| Crystal | Case | Functional | Remark | Result |
|---|---|---|---|---|
| Si(110), with one H on each top Si atom | reaction Si-H* + Hf(NEtMe)4 → Si-Hf(NEtMe)3* + HNEtMe (Hf(NEtMe)4 = tetrakis(ethylmethylamido)hafnium), 1.25 nm² cell | rev-vdW-DF2//r²SCAN+rVV10 | r2SCAN+rVV10 missed its lab check on barriers; a higher saddle may lie on the way | TS energy relative to separated reactants -0.01 eV |
| wurtzite-structure (B4) CoO(0001) with 5.7 bridging OH per nm², standing in for the native oxide of cobalt | reaction MoO2Cl2 → MoO2Cl* + Cl* at a full inhibitor layer of butylphosphonic acid (bound by BuPO3H2 → PC4H10O3* + H*; 2.8 per nm²), 1.40 nm² surface unit cell | optB88-vdW//r²SCAN+rVV10 | not checked against measurements; this method nearly closes the oxide's gap | TS energy relative to separated reactants -0.07 eV; activation energy from the adsorbed state 1.18 eV; ΔE‡ shift of the TS level by the inhibitor (inhibited − uninhibited, best site on each) 2.21 eV; reaction energy from the separated reactants to the adsorbed products -0.95 eV |
| Ru(0001) (clean surface) | reaction Hf(NMe2)4 → C8H23HfN4* + H* (by C-H scission; Hf(NMe2)4 = tetrakis(dimethylamido)hafnium) at a full inhibitor layer of (dimethylamino)dimethyl(octyl)silane (bound by SiMe2(nOct)(NMe2) → SiC12H28N* + ½ H2; 1.9 per nm²), less one molecule per cell,, 1.57 nm² surface unit cell | rev-vdW-DF2//r²SCAN+rVV10 | not checked against measurements; an unconfirmed saddle; the inhibitors move aside, over an unknown barrier; the reference layer relaxed to a lower form | TS energy relative to separated reactants -0.31 eV; activation energy from the adsorbed state 0.73 eV; ΔE‡ shift of the TS level by the inhibitor (inhibited − uninhibited, best site on each) 2.53 eV |
| a-Al2O3 with a surface OH coverage of 7.2 per nm² | reaction acetone → acetone* (bound by its C and its O, with one of the surface's OH pulled off it and onto the C in the product's settled form), 1.11 nm² surface unit cell | HSE06-D3(BJ)//r²SCAN+rVV10 | r2SCAN+rVV10 missed its lab check on barriers; a lower path may exist; one patch of a glass that a learned potential made; the slab has a lower form | TS energy relative to separated reactants 0.05 eV |